{"compound": "Ni3CuSr2As4", "space_group": "C222, #21", "method": "GGA-PBE", "D_calc [g cm⁻³]": 6.418, "mean nearest-neighbour distance [Å]": 2.563, "unit cell dimension a [Å]": 5.913, "cell parameter along the b axis [Å]": 10.58, "c lattice constant [Å]": 5.910, "average bond length from Ni to its 4 closest atoms [Å]": 2.394}
{"compound": "Pb3SnSe4", "space_group": "Pm-3m, #221", "system": "neutral lead vacancy (V_Pb), pure-element reservoirs, 32-atom supercell", "method": "GGA-PBEsol", "defect formation enthalpy ΔH_f [eV]": 2.0}